{"formula": "Cs2KRbS6", "sg": "Cm", "case": "(010) surface, 15.3 Å film", "xc": "r2SCAN", "remark": "doubtful: it includes the strain energy of another functional's geometry", "γ_surf [J m-2]": 0.26}